DFT results

DFT (r2SCAN) predicts that an O atom (bonded to 2 In, 1 Ga and 1 Zn; 3.17 Å from the defect) at an O vacancy holding one H (charge -1; as H on metal; the missing O was bonded to 1 In, 1 Ga and 1 Zn; nearest metals In at 1.9 Å, Ga at 2.1 Å, Zn at 2.1 Å, Ga at 2.8 Å and Ga at 3.2 Å) in a-InGaZnO₄ (remark: not checked against measurements; a learned potential made the glass; it may ionize in a larger cell; metals trap two of the electrons, and in HSE06 such forms are almost never as stable as charge +1; without the cell's charged background, about 0.2 eV higher per unit of positive charge; with the core hole its sign may differ) has an initial-state O 1s core-level shift (CLS) from the mean O binding energy in the defect-free film of -0.13 eV and an initial-state O 1s core-level shift (CLS) from the same atom's binding energy in the pristine structure of -0.03 eV.